Simulation summary

[TM] FH2K2Rb (I4/mmm): volume = 21.8 Å³ per atom
[DFT (PBEsol)] BrCl2CsSn (Cm) (remark: doubtful): static dielectric constant = 36.8